Simulation summary

Q: What does r²SCAN give for I substituting for Se in MgHg3Se4 (P-43m) (1 in 16)?
A: The ΔE_sub is 0.31 eV.

Task: estimate the r2SCAN+SOC result for a neutral Nb-on-Mo antisite (next to 6 Se) in a sheet of NbMo4SSe9 (30-atom cell).
Answer: mean density of states in a window of roughly ±0.4 eV centred on E_F 0.444 states/eV per atom

Q: What does r2SCAN+D3(BJ) give for an isolated sheet of HfPtS4 (C2/m) (1 layer)?
A: The mean nearest-neighbor separation is 2.439 Å, the vertical distance between the top and bottom atoms is 3.071 Å, the cell length a is 3.580 Å and the b lattice parameter is 12.01 Å.

Q: What does r²SCAN give for a neutral Cr-on-Rh antisite (next to 4 Cr and 8 Rh) in Cr2Rh3 (I4/mmm) (25-atom cell, Cr-rich) (remark: doubtful: the cells may be in different spin or electronic states, so their differences needn't come from the stated change)?
A: The defect formation enthalpy ΔH_f is 0.10 eV.

Q: What does r²SCAN give for a (001)-cut slab of Pt2SnBi (about 15 Å thick ({10-10} on the underlying hexagonal axes), with Sb for the outermost Bi)?
A: The work function Φ is 4.84 eV.

Task: estimate the r²SCAN result for BaCoTaO5 (C2/c).
Answer: net magnetization 0.50 μB per atom

Task: estimate the PBEsol result for the (110) surface of CsCl-type TmAu (Pm-3m) (7.5 Å film).
Answer: mean nearest-neighbor separation 2.994 Å, vertical distance between the film's topmost and bottommost nuclei 4.990 Å and shortest interatomic contact 2.930 Å

Q: What does r²SCAN give for the (001) surface of BaAsF (Cmcm) (10.7 Å film)?
A: The mean nearest-neighbor separation is 2.516 Å, the vertical distance between the film's topmost and bottommost nuclei is 8.582 Å and the shortest interatomic contact is 2.348 Å.

Task: estimate the PET-MAD-S 1.6 (machine-learned potential) result for Sr3CaAg8Al8 (I4mm).
Answer: Hill shear modulus 22.72 GPa, Hill Young's modulus E_H 60.57 GPa, highest Γ-point phonon frequency of the simulation cell 265.4 cm-1, energy of mixing ΔE_mix (reference states: SrAg2Al2 and CaAg2Al2, both in space group P4/nmm) 1.684 meV per atom, VRH Poisson's ratio 0.333 and longitudinal wave velocity of the polycrystalline aggregate 4.145 km/s

Task: estimate the PBEsol result for the (010) surface of HfZr2TiN2 (Amm2) (3.8 Å film).
Answer: theoretical electronic band gap 0.00 eV

Task: estimate the HSE06 result for the (100) surface of CaPt2AlGe (P4/nmm) (4.1 Å film) (remark: doubtful: it includes the strain energy of another functional's geometry).
Answer: surface energy γ 1.04 J m⁻²

Task: estimate the GAM result for Zr2Rh2SbAs (P-4m2).
Answer: Hill shear modulus 57.57 GPa, Hill Young's modulus E_H 149.9 GPa, energy of mixing ΔE_mix (reference states: ZrRhSb and ZrRhAs, both in space group F-43m) 18.42 meV per atom, VRH Poisson's ratio 0.301, longitudinal wave velocity of the polycrystalline aggregate 5.017 km/s and polycrystalline transverse sound velocity 2.675 km/s

Task: estimate the PBEsol result for Be2SnSiSb3As (P1).
Answer: mean atomic volume 24.5 Å3/atom

Task: estimate the HSE06 result for a (100)-cut slab of CuBiO3 (about 10 Å thick (on the ordered crystal's own axes), with P for the outermost Bi) (remark: doubtful).
Answer: ionisation energy 6.95 eV

Q: What does r²SCAN give for the (100) surface of WRh3 (I4/mmm) (5.7 Å film)?
A: The mean density of states in a window of roughly ±0.2 eV centred on E_F is 1.133 states/eV per atom.

Task: estimate the HSE06 result for a (100)-cut slab of TaRuRhGe (about 8 Å thick, with Co for the outermost Rh).
Answer: theoretical electronic band gap 0.00 eV

Q: What does r2SCAN+SOC give for a neutral Sn monovacancy (site 1 of 2) in GeSi3C3Sn (P3m1) (48-atom cell)?
A: The mean density of states in a window of roughly ±0.4 eV centred on E_F is 0.138 states/eV per atom.

Q: What does SevenNet-0+D3(BJ) (machine-learned potential) give for an isolated sheet of Y2GeCl2 (R-3m) (1 layer)?
A: The energy of cleavage is 0.29 J m⁻².

Task: estimate the r²SCAN result for Ca3Zn2Si4 (C2/m).
Answer: shortest interatomic contact 2.353 Å

Task: estimate the r²SCAN result for the (11-20) surface of ScZn2 (P6/mmm) (10.7 Å film).
Answer: surface energy γ 1.66 J m⁻²

Q: What does r²SCAN give for a Si dopant on an O site (3-fold site) in lakargiite (calcium zirconium trioxide) (1 in 24) (remark: doubtful: two programs disagree under PBEsol)?
A: The maximum spin magnetic moment on a single atom is 0.764 μ_B.

Task: estimate the optB88-vdW result for a neutral Rh monovacancy in Rh2NiGa3 (P4/mmm) (24-atom cell, from the pure elements) (remark: doubtful: it includes the strain energy of another functional's geometry).
Answer: defect formation enthalpy ΔH_f 0.97 eV

Task: estimate the optPBE-vdW result for an Ag dopant on a Bi site in Sc4ZrNi2Bi (Fmmm) (1 in 4).
Answer: mean density of states in a window of roughly ±0.4 eV centred on E_F 1.137 states/eV per atom

Q: What does r2SCAN+D3(BJ)-ATM give for an Y dopant on an In site in indium(II) sulfide (Pnnm) (1 in 16) (remark: doubtful: it relaxed to a cell whose proportions differ from the given one's by over 8%)?
A: The ΔE_sub is -2.35 eV.

Q: What does PBEsol give for the (100) surface of Na2PdH4 (I4/mmm) (13.1 Å film)?
A: The electron affinity χ is 3.54 eV.

Task: estimate the PBEsol result for a neutral In monovacancy (site 2 of 2) in La9In3C2 (P-3m1) (28-atom cell).
Answer: mean density of states in a window of roughly ±0.4 eV centred on E_F 0.948 states/eV per atom

Task: estimate the WC result for the (101) surface of Cu2SiSe4 (I-42m) (4.7 Å film) (remark: doubtful: it includes the strain energy of another functional's geometry).
Answer: surface energy γ 0.37 J m⁻²

Q: What does r²SCAN give for the (11-20) surface of Pb4SSe2Te (R3m) (4.3 Å film)?
A: The electron affinity χ is 3.15 eV.

Q: What does r²SCAN give for a neutral Li monovacancy in K2Li2SSe (P4mm) (24-atom cell)?
A: The average outward relaxation of the first-neighbor shell around the defect is 0.103 Å and the maximum host-atom displacement is 0.211 Å.

Task: estimate the EAM (force field) result for the (11-20) surface of PtAu2 (P-3m1) (4.3 Å film).
Answer: surface energy γ 0.76 J m⁻²

Task: estimate the HSE06 result for the (110) surface of L21 TaCo2Al (4.2 Å film).
Answer: work function Φ 4.81 eV

Q: What does WC give for a neutral Pt monovacancy in Pt2CuZn (R-3m) (36-atom cell)?
A: The mean density of states in a window of roughly ±0.4 eV centred on E_F is 0.475 states/eV per atom.